Simulation summary

DFT (r2SCAN) gives a Ga atom (with a share of the trapped electrons; neighbours O at 1.86, 1.88 and 2.18 Å; nearest metal Zn at 2.44 Å; 1.67 Å from the defect) at an O vacancy holding one H (charge -1; as H on metal; the missing O was bonded to 1 In, 1 Ga and 2 Zn; nearest metals Ga at 1.7 Å, Zn at 1.9 Å, In at 2.4 Å, Zn at 2.5 Å and Ga at 3.5 Å) in amorphous InGaZnO4 (cooled at 3 K/ps) (remark: a learned potential made the glass; it may ionize in a larger cell; metals trap two of the electrons, and in HSE06 such forms are almost never as stable as charge +1) a defect-induced increase in the s-electron population of the atom's sphere of 0.14.

DFT (r2SCAN) gives an In atom (with a share of the trapped electrons; neighbours O at 2.11, 2.23, 2.27 and 2.32 Å; nearest metal Zn at 2.53 Å; 2.53 Å from the defect) at interstitial H (charge -1; as a hydroxyl; nearest metals Zn at 2.3 Å, In at 2.5 Å, In at 2.6 Å, In at 2.6 Å and In at 2.8 Å) in amorphous multicomponent oxide with In, Ga and Zn cations in a mole ratio of 4:1:1 (remark: a learned potential made the glass; it may ionize in a larger cell; metals trap two of the electrons, and in HSE06 such forms are almost never as stable as charge +1) a defect-induced increase in the s-electron population of the atom's sphere of 0.14.

DFT (r2SCAN) gives a Ga atom (with a share of the trapped electrons; neighbours O at 1.89, 1.90 and 1.96 Å; nearest metal Zn at 2.52 Å; 1.57 Å from the defect) at an O vacancy (charge 0; the missing O was bonded to 1 Ga and 2 Zn; nearest metals Ga at 1.6 Å, Zn at 1.7 Å, Zn at 2.4 Å, Zn at 2.8 Å and Zn at 2.8 Å) in Ga-Zn-O in the amorphous phase (Ga:Zn at. ratio 1:5) (remark: a learned potential made the glass) a defect-induced increase in the s-electron population of the atom's sphere of 0.12.

DFT (r2SCAN) predicts that an In atom (with a share of the trapped electrons; neighbours O at 2.18, 2.19, 2.22, 2.23 and 2.37 Å; nearest metal In at 2.79 Å; 2.87 Å from the defect) at interstitial H (charge -1; as a hydroxyl; nearest metals Zn at 2.4 Å, Zn at 2.5 Å, In at 2.8 Å, In at 2.9 Å and In at 2.9 Å) in amorphous In-Ga-Zn oxide (In:Ga:Zn = 2:2:1) (remark: a learned potential made the glass; metals trap two of the electrons, and in HSE06 such forms are almost never as stable as charge +1; includes a lasting rearrangement of the glass) has a defect-induced increase in the s-electron population of the atom's sphere of 0.05.

DFT (r2SCAN) gives a Ga atom (with a share of the trapped electrons; neighbours O at 1.86, 1.88 and 1.93 Å; nearest metal Zn at 2.65 Å; 1.47 Å from the defect) at an O vacancy (charge 0; the missing O was bonded to 1 Ga and 2 Zn; nearest metals Ga at 1.5 Å, Zn at 1.7 Å, Zn at 1.7 Å, Zn at 3.4 Å and Zn at 3.4 Å) in amorphous multicomponent oxide with In, Ga and Zn cations in a mole ratio of 1:1:4 (remark: a learned potential made the glass) a defect-induced increase in the s-electron population of the atom's sphere of 0.07.

DFT (r2SCAN) predicts that a Zn atom (with a share of the trapped electrons; neighbours O at 1.92, 2.17 and 2.19 Å; nearest metal Ga at 2.45 Å; 1.56 Å from the defect) at an O vacancy (charge 0; the missing O was bonded to 1 Ga and 2 Zn; nearest metals Zn at 1.6 Å, Ga at 1.6 Å, Zn at 2.2 Å, Zn at 2.6 Å and Ga at 3.3 Å) in amorphous multicomponent oxide with In, Ga and Zn cations in a mole ratio of 1:3:6 (remark: a learned potential made the glass) has a defect-induced increase in the s-electron population of the atom's sphere of 0.06.

DFT (r2SCAN) gives a Ga atom (with a share of the trapped electrons; neighbours O at 1.88, 1.91 and 2.07 Å; nearest metal In at 2.81 Å; 1.28 Å from the defect) at an O vacancy (charge 0; the missing O was bonded to 1 In and 3 Ga; nearest metals Ga at 1.3 Å, In at 2.2 Å, Ga at 2.4 Å, Ga at 3.0 Å and In at 3.5 Å) in In-Ga-O in the amorphous phase (In:Ga at. ratio 1:5) (remark: a learned potential made the glass) a defect-induced increase in the s-electron population of the atom's sphere of 0.16.

DFT (r2SCAN) predicts that an In atom (with a share of the trapped electrons; neighbours O at 2.12, 2.15, 2.22 and 2.23 Å; nearest metal In at 3.11 Å; 2.85 Å from the defect) at interstitial H (charge -1; as a hydroxyl; nearest metals In at 2.6 Å, In at 2.7 Å, In at 2.8 Å, In at 2.9 Å and In at 2.9 Å) in In-Zn-O in the amorphous phase (In:Zn at. ratio 5:1) (remark: a learned potential made the glass; it may ionize in a larger cell; metals trap two of the electrons, and in HSE06 such forms are almost never as stable as charge +1; includes a lasting rearrangement of the glass) has a defect-induced increase in the s-electron population of the atom's sphere of 0.07.

DFT (r2SCAN) predicts that an In atom (with a share of the trapped electrons; neighbours O at 2.17, 2.19, 2.22 and 2.28 Å; nearest metal In at 2.80 Å; 1.95 Å from the defect) at an O vacancy (charge 0; the missing O was bonded to 3 In; nearest metals In at 1.7 Å, In at 2.0 Å, In at 2.6 Å, Zn at 3.3 Å and In at 3.6 Å) in amorphous multicomponent oxide with In, Ga and Zn cations in a mole ratio of 3:1:1 (remark: a learned potential made the glass) has a defect-induced increase in the s-electron population of the atom's sphere of 0.11.

DFT (r2SCAN) predicts that an In atom (with a share of the trapped electrons; neighbours O at 2.14, 2.18, 2.18 and 2.35 Å; nearest metal In at 2.80 Å; 4.04 Å from the defect) at interstitial H (charge -1; as a hydroxyl; nearest metals In at 2.6 Å, In at 2.7 Å, Zn at 2.8 Å, Ga at 2.8 Å and Zn at 3.2 Å) in amorphous In-Ga-Zn oxide (In:Ga:Zn = 2:1:1) (remark: a learned potential made the glass; it may ionize in a larger cell; metals trap two of the electrons, and in HSE06 such forms are almost never as stable as charge +1) has a defect-induced increase in the s-electron population of the atom's sphere of 0.13.

DFT (r2SCAN) predicts that a Zn atom (with a share of the trapped electrons; neighbours O at 1.97, 1.99 and 2.14 Å; nearest metal Zn at 2.54 Å; 1.82 Å from the defect) at an O vacancy (charge 0; the missing O was bonded to 1 In and 3 Zn; nearest metals Zn at 1.4 Å, Zn at 1.8 Å, In at 2.0 Å, Zn at 2.5 Å and Zn at 3.1 Å) in amorphous In-Zn oxide (In:Zn = 1:3) (remark: a learned potential made the glass; the structure isn't a minimum in HSE06) has a defect-induced increase in the s-electron population of the atom's sphere of 0.09.

DFT (r2SCAN) predicts that an In atom (with a share of the trapped electrons; neighbours O at 2.18, 2.22, 2.24 and 2.34 Å; nearest metal Zn at 2.73 Å; 2.71 Å from the defect) at interstitial H (charge -1; as a hydroxyl; nearest metals Zn at 2.3 Å, Zn at 2.4 Å, In at 2.7 Å, In at 2.7 Å and In at 3.1 Å) in amorphous In-Ga-Zn oxide (In:Ga:Zn = 5:1:6) (remark: a learned potential made the glass; metals trap two of the electrons, and in HSE06 such forms are almost never as stable as charge +1; includes a lasting rearrangement of the glass) has a defect-induced increase in the s-electron population of the atom's sphere of 0.13.

DFT (r2SCAN) gives an In atom (with a share of the trapped electrons; neighbours O at 2.11, 2.17, 2.28 and 2.58 Å; nearest metal In at 2.79 Å; 2.97 Å from the defect) at an O vacancy holding one H (charge -1; as H on metal; the missing O was bonded to 3 In and 1 Ga; nearest metals Ga at 1.6 Å, In at 2.3 Å, In at 2.6 Å, In at 3.0 Å and In at 3.6 Å) in In-Ga-O in the amorphous phase (In:Ga at. ratio 3:1) (remark: a learned potential made the glass; it may ionize in a larger cell; metals trap two of the electrons, and in HSE06 such forms are almost never as stable as charge +1) a defect-induced increase in the s-electron population of the atom's sphere of 0.16.

DFT (r2SCAN) predicts that a Ga atom (with a share of the trapped electrons; neighbours O at 1.93, 1.95, 2.05 and 2.12 Å; nearest metal Zn at 2.66 Å; 1.61 Å from the defect) at an O vacancy (charge 0; the missing O was bonded to 1 Ga and 2 Zn; nearest metals Ga at 1.6 Å, Zn at 1.7 Å, Zn at 1.7 Å, Zn at 3.0 Å and Zn at 3.2 Å) in amorphous multicomponent oxide with In, Ga and Zn cations in a mole ratio of 5:1:3 (remark: a learned potential made the glass) has a defect-induced increase in the s-electron population of the atom's sphere of 0.08.

DFT (r2SCAN) gives a Ga atom (with a share of the trapped electrons; neighbours O at 1.94, 2.01 and 2.02 Å; nearest metal Zn at 2.72 Å; 1.62 Å from the defect) at an O vacancy (charge 0; the missing O was bonded to 1 Ga and 3 Zn; nearest metals Ga at 1.6 Å, Zn at 1.8 Å, Zn at 2.5 Å, Zn at 2.7 Å and Ga at 3.6 Å) in Ga-Zn-O in the amorphous phase (Ga:Zn at. ratio 1:1) (remark: a learned potential made the glass) a defect-induced increase in the s-electron population of the atom's sphere of 0.18.

DFT (r2SCAN) gives an In atom (with a share of the trapped electrons; neighbours O at 2.10, 2.12, 2.20, 2.30 and 2.39 Å; nearest metal In at 3.15 Å; 2.09 Å from the defect) at an O vacancy (charge 0; the missing O was bonded to 3 In; nearest metals In at 1.7 Å, In at 2.1 Å, In at 2.1 Å, In at 3.1 Å and In at 3.6 Å) in amorphous In-Ga-Zn oxide (In:Ga:Zn = 10:1:1) (remark: a learned potential made the glass) a defect-induced increase in the s-electron population of the atom's sphere of 0.05.

DFT (r2SCAN) predicts that an In atom (with a share of the trapped electrons; neighbours O at 2.15, 2.18 and 2.46 Å; nearest metal In at 2.81 Å; 2.0 Å from the defect) at an O vacancy (charge 0; the missing O was bonded to 2 In and 2 Zn; nearest metals In at 2.0 Å, In at 2.2 Å, Zn at 2.6 Å, Zn at 3.1 Å and In at 3.7 Å) in amorphous multicomponent oxide with In, Ga and Zn cations in a mole ratio of 2:1:2 (remark: a learned potential made the glass; it may ionize in a larger cell) has a defect-induced increase in the s-electron population of the atom's sphere of 0.26.

DFT (r2SCAN) gives a Ga atom (with a share of the trapped electrons; neighbours O at 1.90, 1.94 and 1.99 Å; nearest metal Ga at 2.46 Å; 1.87 Å from the defect) at an O vacancy (charge 0; the missing O was bonded to 3 Ga; nearest metals Ga at 1.7 Å, Ga at 1.9 Å, Ga at 3.1 Å, Ga at 3.2 Å and Ga at 3.7 Å) in glassy Ga2O3 (remark: a learned potential made the glass; includes a lasting rearrangement of the glass) a defect-induced increase in the s-electron population of the atom's sphere of 0.17.

DFT (r2SCAN) gives an In atom (with a share of the trapped electrons; neighbours O at 2.15, 2.17 and 2.18 Å; H at 2.43 Å; nearest metal Ga at 2.68 Å; 1.63 Å from the defect) at an O vacancy holding one H (charge -1; as H on metal; the missing O was bonded to 1 In and 2 Ga; nearest metals In at 1.6 Å, Ga at 1.7 Å, Ga at 2.0 Å, Zn at 3.4 Å and In at 3.8 Å) in amorphous In-Ga-Zn oxide (In:Ga:Zn = 1:2:1) (remark: a learned potential made the glass; metals trap two of the electrons, and in HSE06 such forms are almost never as stable as charge +1) a defect-induced increase in the s-electron population of the atom's sphere of 0.15.

DFT (r2SCAN) gives an In atom (with a share of the trapped electrons; neighbours O at 2.06, 2.24 and 2.29 Å; H at 2.13 Å; nearest metal In at 2.75 Å; 1.7 Å from the defect) at an O vacancy holding one H (charge -1; as H on metal; the missing O was bonded to 3 In; nearest metals In at 1.7 Å, In at 2.1 Å, In at 2.3 Å, Ga at 3.0 Å and Zn at 3.1 Å) in amorphous multicomponent oxide with In, Ga and Zn cations in a mole ratio of 4:2:3 (remark: a learned potential made the glass; it may ionize in a larger cell; metals trap two of the electrons, and in HSE06 such forms are almost never as stable as charge +1) a defect-induced increase in the s-electron population of the atom's sphere of 0.15.

DFT (r2SCAN) predicts that an In atom (with a share of the trapped electrons; neighbours O at 2.07, 2.08 and 2.16 Å; nearest metal In at 3.05 Å; 1.76 Å from the defect) at an O vacancy (charge 0; the missing O was bonded to 4 In; nearest metals In at 1.8 Å, In at 2.2 Å, In at 2.9 Å, In at 3.0 Å and In at 3.1 Å) in glassy In2O3 (remark: a learned potential made the glass; it may ionize in a larger cell; includes a lasting rearrangement of the glass) has a defect-induced increase in the s-electron population of the atom's sphere of 0.16.

DFT (r2SCAN) gives a Ga atom (with a share of the trapped electrons; neighbours O at 1.89, 1.95, 2.00 and 2.02 Å; nearest metal Ga at 2.57 Å; 1.74 Å from the defect) at an O vacancy (charge 0; the missing O was bonded to 3 Ga; nearest metals Ga at 1.6 Å, Ga at 1.7 Å, Ga at 2.4 Å, Ga at 2.8 Å and Zn at 3.1 Å) in Ga-Zn-O in the amorphous phase (Ga:Zn at. ratio 2:1) (remark: a learned potential made the glass; includes a lasting rearrangement of the glass) a defect-induced increase in the s-electron population of the atom's sphere of 0.07.

DFT (r2SCAN) gives an In atom (with a share of the trapped electrons; neighbours O at 2.12, 2.34, 2.34, 2.40 and 2.43 Å; nearest metal In at 2.93 Å; 4.24 Å from the defect) at interstitial H (charge -1; as a hydroxyl; nearest metals Ga at 2.5 Å, In at 2.6 Å, Ga at 2.8 Å, In at 3.2 Å and In at 3.3 Å) in In-Ga-O in the amorphous phase (In:Ga at. ratio 1:1) (remark: a learned potential made the glass; metals trap two of the electrons, and in HSE06 such forms are almost never as stable as charge +1) a defect-induced increase in the s-electron population of the atom's sphere of 0.14.

DFT (r2SCAN) gives an In atom (with a share of the trapped electrons; neighbours O at 2.13, 2.20, 2.21 and 2.32 Å; nearest metal Ga at 2.70 Å; 2.87 Å from the defect) at interstitial H (charge -1; as a hydroxyl; nearest metals Zn at 2.5 Å, Ga at 2.6 Å, In at 2.8 Å, In at 2.9 Å and In at 3.0 Å) in amorphous multicomponent oxide with In, Ga and Zn cations in a mole ratio of 2:3:1 (remark: a learned potential made the glass; metals trap two of the electrons, and in HSE06 such forms are almost never as stable as charge +1; includes a lasting rearrangement of the glass) a defect-induced increase in the s-electron population of the atom's sphere of 0.10.